Computed values

Crystal	Space group	Case	Functional	Remark	Result
zinc-blende GeSi	-	substitutional Ce on the Ge site	DD-RSH-CAM	a charge may not be stable; not converged with the cell's size; not checked against measurements	ZPL energy for electron capture by the 0 charge state 0.64 eV; Franck–Condon shift for electron capture at charge 0 0.22 eV; mean phonon energy ħω for electron capture at q = 0 22 meV; lower bound to the Huang-Rhys S factor for electron capture at a centre in charge state 0 10.0; classical barrier for nonradiative electron capture in the 0 charge state 0.20 eV; free-to-bound emission peak (radiative electron capture, initial q = 0) 0.42 eV
Ge4Se3S	#2	substitutional Si on the Se site, ordered alloy, Wyckoff position 2i, coordinated by 3 Ge at an average distance of 2.57 Å	DD-RSH-CAM	a charge may not be stable	ZPL energy for electron capture by the -1 charge state 0.79 eV; Franck–Condon shift for electron capture at charge -1 0.53 eV; mean phonon energy ħω for electron capture at q = -1 11 meV; lower bound to the Huang-Rhys S factor for electron capture at a centre in charge state -1 47.1; classical barrier for nonradiative electron capture in the -1 charge state 0.03 eV
BiSbTe3	#10	substitutional Ti on the Bi site, chemically ordered alloy	r2SCAN+rVV10 with HSE06 band edges	an unsure finite-size correction; this method missed its lab check on levels	zero-phonon line for hole capture in charge state 0 0.36 eV; structural relaxation energy after a defect of charge 0 captures a hole 0.13 eV; ⟨ħω⟩ (h⁺ capture, initial q = 0) 14 meV; Huang–Rhys factor (lower bound) for hole capture in the 0 charge state 9.6; classical energy barrier for hole capture by multiphonon emission at charge 0 0.09 eV; 300 K emission peak width (FWHM) for capture of a VBM hole by the 0 charge state 0.20 eV
gallium aluminum antimonide (GaAlSb2)	#115	substitutional Zr on the Ga site, chemically ordered alloy	HSE06	this method missed its lab check on levels	zero-phonon line for hole capture in charge state 0 0.57 eV; structural relaxation energy after a defect of charge 0 captures a hole 0.07 eV; emission peak energy for radiative hole capture in charge state 0 0.51 eV; 300 K emission peak width (FWHM) for capture of a VBM hole by the 0 charge state 0.14 eV
InAlP2	P-4m2	C on Al's site	r2SCAN with HSE06 band edges	this method missed its lab check on levels	zero-phonon line for hole capture in charge state 0 1.25 eV; structural relaxation energy after a defect of charge 0 captures a hole 0.61 eV; ⟨ħω⟩ (h⁺ capture, initial q = 0) 14 meV; Huang–Rhys factor (lower bound) for hole capture in the 0 charge state 42.8; classical energy barrier for hole capture by multiphonon emission at charge 0 0.16 eV; 300 K emission peak width (FWHM) for capture of a VBM hole by the 0 charge state 0.43 eV
Al2SbAs	#115	substitutional Bi on the Al site, chemically ordered alloy	r2SCAN+rVV10 with HSE06 band edges	-	ZPL energy for electron capture by the +1 charge state 0.73 eV; Franck–Condon shift for electron capture at charge +1 0.14 eV; mean phonon energy ħω for electron capture at q = +1 29 meV; lower bound to the Huang-Rhys S factor for electron capture at a centre in charge state +1 4.7; classical barrier for nonradiative electron capture in the +1 charge state 0.64 eV; emission FWHM at room temperature for electron capture in charge state +1 0.21 eV
zinc selenide (ZnSe)	-	interstitial Pd	r2SCAN with HSE06 band edges	a lower state may be missing	ZPL energy for electron capture by the +1 charge state 1.62 eV; Franck–Condon shift for electron capture at charge +1 0.45 eV; mean phonon energy ħω for electron capture at q = +1 16 meV; classical barrier for nonradiative electron capture in the +1 charge state 0.76 eV; emission FWHM at room temperature for electron capture in charge state +1 0.36 eV
magnesium zinc selenide (MgZnSe2)	#115	interstitial Ti, chemically ordered alloy	DD-RSH-CAM	a lower state may be missing; this method missed its lab check on levels	zero-phonon line for hole capture in charge state +1 2.56 eV; structural relaxation energy after a defect of charge +1 captures a hole 0.33 eV; ⟨ħω⟩ (h⁺ capture, initial q = +1) 31 meV; Huang–Rhys factor (lower bound) for hole capture in the +1 charge state 10.8; classical energy barrier for hole capture by multiphonon emission at charge +1 3.79 eV; emission peak energy for radiative hole capture in charge state +1 2.23 eV
alpha-antimony telluride	-	substitutional Co on the Sb site	r2SCAN+rVV10 with HSE06 band edges	an unsure finite-size correction; a charge may not be stable; this method missed its lab check on levels	ZPL energy for electron capture by the -1 charge state 0.26 eV; Franck–Condon shift for electron capture at charge -1 0.09 eV; emission FWHM at room temperature for electron capture in charge state -1 0.16 eV
orthorhombic antimony selenide	#62	substitutional Cu on the Sb site, 4c Wyckoff site, 5 Se neighbors, mean distance 2.84 Å	r2SCAN+rVV10 with HSE06 band edges	a charge may not be stable; this method missed its lab check on levels	ZPL energy for electron capture by the -1 charge state 0.89 eV; Franck–Condon shift for electron capture at charge -1 0.37 eV; mean phonon energy ħω for electron capture at q = -1 12 meV; lower bound to the Huang-Rhys S factor for electron capture at a centre in charge state -1 30.5; classical barrier for nonradiative electron capture in the -1 charge state 0.18 eV; emission FWHM at room temperature for electron capture in charge state -1 0.33 eV
CaF2	Fm-3m	interstitial Pd	r2SCAN with HSE06 band edges	a lower state may be missing	zero-phonon line for hole capture in charge state 0 5.13 eV; structural relaxation energy after a defect of charge 0 captures a hole 1.68 eV; ⟨ħω⟩ (h⁺ capture, initial q = 0) 49 meV; Huang–Rhys factor (lower bound) for hole capture in the 0 charge state 34.4; classical energy barrier for hole capture by multiphonon emission at charge 0 1.77 eV; 300 K emission peak width (FWHM) for capture of a VBM hole by the 0 charge state 0.79 eV
gallium aluminum nitride (GaAl7N8)	#8	substitutional Gd on the Al site, alloy with ordered site occupancy, 2a crystallographic site with 4 adjacent nitrogen atoms, 1.90 Å away on average	r2SCAN with HSE06 band edges + a polaron self-interaction correction	-	ZPL energy for electron capture by the +1 charge state 4.74 eV; Franck–Condon shift for electron capture at charge +1 0.65 eV; mean phonon energy ħω for electron capture at q = +1 71 meV; lower bound to the Huang-Rhys S factor for electron capture at a centre in charge state +1 9.1; classical barrier for nonradiative electron capture in the +1 charge state 6.45 eV; emission FWHM at room temperature for electron capture in charge state +1 0.54 eV
gallium aluminum phosphide (Ga3AlP4)	#215	substitutional Zr on the Ga site, chemically ordered alloy	HSE06	this method missed its lab check on levels	zero-phonon line for hole capture in charge state 0 1.40 eV; structural relaxation energy after a defect of charge 0 captures a hole 0.11 eV; emission peak energy for radiative hole capture in charge state 0 1.30 eV; 300 K emission peak width (FWHM) for capture of a VBM hole by the 0 charge state 0.17 eV
2H-MoSe2	P63/mmc	interstitial Au	DD-RSH-CAM	a lower state may be missing; a charge may not be stable; this method missed its lab check on levels	zero-phonon line for hole capture in charge state 0 1.04 eV; structural relaxation energy after a defect of charge 0 captures a hole 0.15 eV; emission peak energy for radiative hole capture in charge state 0 0.89 eV; 300 K emission peak width (FWHM) for capture of a VBM hole by the 0 charge state 0.21 eV
tetragonal magnesium fluoride	-	substitutional Ir on the Mg site	HSE06	-	zero-phonon line for hole capture in charge state 0 5.76 eV; structural relaxation energy after a defect of charge 0 captures a hole 2.51 eV; ⟨ħω⟩ (h⁺ capture, initial q = 0) 50 meV; Huang–Rhys factor (lower bound) for hole capture in the 0 charge state 49.7; classical energy barrier for hole capture by multiphonon emission at charge 0 1.06 eV; emission peak energy for radiative hole capture in charge state 0 3.25 eV
magnesium zinc selenide (MgZn7Se8)	#216	substitutional Sc on the Zn site, atomically ordered alloy, substitution at the 4b Wyckoff site, 4 neighbouring Se atoms, average site–Se distance 2.47 Å	r2SCAN with HSE06 band edges + a polaron self-interaction correction	this method missed its lab check on levels	zero-phonon line for hole capture in charge state 0 2.30 eV; structural relaxation energy after a defect of charge 0 captures a hole 0.28 eV; ⟨ħω⟩ (h⁺ capture, initial q = 0) 24 meV; Huang–Rhys factor (lower bound) for hole capture in the 0 charge state 11.5; classical energy barrier for hole capture by multiphonon emission at charge 0 3.68 eV; 300 K emission peak width (FWHM) for capture of a VBM hole by the 0 charge state 0.29 eV
β-Ga2O3	C2/m	Co on Ga's site, on the 4i site with 6 O neighbours at a mean 2.00 Å	DD-RSH-CAM	this method missed its lab check on levels	zero-phonon line for hole capture in charge state -1 3.57 eV; structural relaxation energy after a defect of charge -1 captures a hole 1.10 eV; ⟨ħω⟩ (h⁺ capture, initial q = -1) 74 meV; Huang–Rhys factor (lower bound) for hole capture in the -1 charge state 14.8; classical energy barrier for hole capture by multiphonon emission at charge -1 1.38 eV; emission peak energy for radiative hole capture in charge state -1 2.47 eV
indium aluminum nitride (InAl7N8)	#8	substitutional Pt on the In site, chemically ordered alloy	DD-RSH-CAM	-	zero-phonon line for hole capture in charge state -1 3.29 eV; structural relaxation energy after a defect of charge -1 captures a hole 0.75 eV; ⟨ħω⟩ (h⁺ capture, initial q = -1) 65 meV; Huang–Rhys factor (lower bound) for hole capture in the -1 charge state 11.4; classical energy barrier for hole capture by multiphonon emission at charge -1 2.16 eV; emission peak energy for radiative hole capture in charge state -1 2.54 eV
HZO (HfZrO4)	#4	interstitial Fe, chemically ordered alloy	DD-RSH-CAM	a lower state may be missing; this method missed its lab check on levels	ZPL energy for electron capture by the +3 charge state 3.48 eV; Franck–Condon shift for electron capture at charge +3 1.25 eV; mean phonon energy ħω for electron capture at q = +3 67 meV; classical barrier for nonradiative electron capture in the +3 charge state 1.00 eV; free-to-bound emission peak (radiative electron capture, initial q = +3) 2.23 eV; emission FWHM at room temperature for electron capture in charge state +3 0.74 eV
Dy2O3	Ia-3	Cr on Dy's site, on the 8a site with 6 O neighbours at a mean 2.28 Å	DD-RSH-CAM	this method missed its lab check on levels	ZPL energy for electron capture by the +1 charge state 5.12 eV; Franck–Condon shift for electron capture at charge +1 1.25 eV; mean phonon energy ħω for electron capture at q = +1 75 meV; lower bound to the Huang-Rhys S factor for electron capture at a centre in charge state +1 16.7; classical barrier for nonradiative electron capture in the +1 charge state 3.01 eV; free-to-bound emission peak (radiative electron capture, initial q = +1) 3.87 eV
Mg3CdTe4	P-43m	As on Cd's site, an ordered alloy	r2SCAN+rVV10 with HSE06 band edges	-	zero-phonon line for hole capture in charge state 0 1.62 eV; structural relaxation energy after a defect of charge 0 captures a hole 0.80 eV; ⟨ħω⟩ (h⁺ capture, initial q = 0) 17 meV; Huang–Rhys factor (lower bound) for hole capture in the 0 charge state 48.4; classical energy barrier for hole capture by multiphonon emission at charge 0 0.21 eV; 300 K emission peak width (FWHM) for capture of a VBM hole by the 0 charge state 0.49 eV
scandium aluminum nitride (ScAl7N8)	#8	interstitial Li, chemically ordered alloy	HSE06	a lower state may be missing; this method missed its lab check on levels	zero-phonon line for hole capture in charge state 0 5.12 eV; structural relaxation energy after a defect of charge 0 captures a hole 1.07 eV; ⟨ħω⟩ (h⁺ capture, initial q = 0) 73 meV; Huang–Rhys factor (lower bound) for hole capture in the 0 charge state 14.6; classical energy barrier for hole capture by multiphonon emission at charge 0 3.83 eV; emission peak energy for radiative hole capture in charge state 0 4.05 eV
gallium aluminum phosphide (GaAl3P4)	#215	interstitial Co, chemically ordered alloy	DD-RSH-CAM	a lower state may be missing; this method missed its lab check on levels	ZPL energy for electron capture by the +2 charge state 1.67 eV; Franck–Condon shift for electron capture at charge +2 0.49 eV; free-to-bound emission peak (radiative electron capture, initial q = +2) 1.19 eV; emission FWHM at room temperature for electron capture in charge state +2 0.38 eV
Al4Sb3As	#215	substitutional Ta on the Al site, chemically ordered alloy	DD-RSH-CAM	-	ZPL energy for electron capture by the +1 charge state 1.03 eV; Franck–Condon shift for electron capture at charge +1 0.08 eV; free-to-bound emission peak (radiative electron capture, initial q = +1) 0.95 eV; emission FWHM at room temperature for electron capture in charge state +1 0.16 eV